{"formula": "TlLi₂Cl₃", "sg": "Immm", "xc": "vdW-DF-C09", "incompressibility [GPa]": 29}
{"formula": "Cr₂ReO₆(100)", "sg": "P4₂/mnm", "case": "4.5 Å thick", "xc": "r2SCAN+rVV10", "maximum atom-resolved spin moment [μ_B]": 2.444}
{"formula": "TiV2Si6", "sg": "C222", "case": "neutral V vacancy, 36-atom cell", "xc": "HISS", "D(E) averaged from about 0.4 eV below to about 0.4 eV above EF [states/eV per atom]": 0.256}
{"formula": "Al₂Ga₂NP₃(010)", "sg": "Cm", "case": "3.7 Å thick", "xc": "hybrid DFT (HSE06)", "E_vac − E_VBM [eV]": 6.41}